Computed values

When Cr2Fe3Ni4 in C2/m is calculated with PBEsol (remark: doubtful), the avg. NN distance at the Cr site (12 neighbors) is 2.468 angstrom.
When Ag1 Cu4 Nb1 in F-43m, no. 216 is calculated with r²SCAN+rVV10, the volume is 13.1 Å^3/atom.
When Cu7 Sn3 in C2/m, no. 12 (uniaxially strained by +1.5% along [001]) is calculated with vdW-DF2, the near-Fermi-level density of states (DOS, window half-width ≈ 0.2 eV) is 0.312 states/eV per atom.
When Au1 Fe1 Y2 in P4/mmm, no. 123 ((001) in-plane biaxial strain of -1.5%) is calculated with PBEsol+DMFT, the largest lasting magnetic moment of any d shell in the paramagnetic regime is 0.676 μB, the highest instantaneous on-site magnetic moment of the d electrons is 1.846 μB and the effective mass enhancement is 1.559.
We ran PET-OMat-S (machine-learned potential) on strontium arsenide in R-3c, no. 167 and found that its Debye temperature from elastic constants is 196.8 K.
We ran HSE06 on YMoN3 in Ama2 and found that its calculated minimum direct energy gap is 2.328 eV, its directionally averaged hole effective mass (harmonic mean) is 0.820 mₑ and its median photon energy of the optical transitions is 6.114 eV.
We ran MACE-MPA-0 (machine-learned potential) on Co1 F6 Ti1 in Fm-3m, no. 225 and found that its v_L (polycrystal) is 6.322 km s⁻¹, its speed of sound (shear waves, polycrystal) is 3.077 km s⁻¹ and its Debye temperature from elastic constants is 415.2 K.
When Fe2 N1 Ni1 Pt1 in P4/mmm, no. 123 is calculated with PBEsol, the formation energy from the elements is -0.20 eV atom⁻¹.
We ran HISS on Fe9Al2Ga in P-3m1 and found that its near-Fermi-level density of states (DOS, window half-width ≈ 0.4 eV) is 0.364 states/eV per atom, its spin polarization ratio near the Fermi energy is -34.20 % and its max. atomic spin moment m_s is 3.014 μB.
When Hg2 Li1 Te4 Tl1 in I-42m, no. 121 is calculated with PBEsol+D3(BJ), the formation energy from the elements is -0.20 eV atom⁻¹.
As measured, NiF2 (P42/mnm) has a band gap of 9.0 eV. When rutile NiF2 in P42/mnm is calculated with WC, the calculated E_gap is 1.13 eV.
When Mg1 N5 Zr4 in I4/m, no. 87 is calculated with r²SCAN, the a-axis lattice constant is 7.197 angstrom, the c-axis lattice parameter is 4.539 angstrom, the volumetric mass density is 6.488 g/cc and the avg. NN distance r_NN is 2.254 angstrom.
We ran HSE06 on Mn3 N1 P1 in Cmcm, no. 63 (spin-paired calculation) and found that its near-Fermi-level density of states (DOS, window half-width ≈ 0.4 eV) is 0.488 states/eV per atom and its energy relative to the FM-initialized state is 1804 meV per Mn atom.
When B2 Ba2 Cd1 O6 in R-3m, no. 166 is calculated with vdW-DF-cx, the C44 is -2.95 GPa.
When Al4 As4 Ga3 N3 in Imm2, no. 44 (sheared by +4.5% between the [010] and [001] axes) is calculated with PBEsol, the near-Fermi-level density of states (DOS, window half-width ≈ 0.4 eV) is 0.133 states/eV per atom, the strain energy per atom is 6.295 meV per atom and the shear stress τ is 2.669 GPa.
We ran r²SCAN on MnCo7 in Fm-3m and found that its magnetization M is 1.92 μB per atom.